DFT results

Within r2SCAN+rVV10, Ag3NiAl4 [R3] is found to have a mean density of states in a window of roughly ±0.2 eV centred on EF of 0.237 states/eV per atom.
SrPbTi2O6 [P4/mmm] (biaxially strained by +1.5% in the (001) plane) was studied in DFT (r2SCAN) (remark: doubtful: the result may have an error that comes from the set-up or the analysis), where its CBM effective mass equals 0.69 m_e.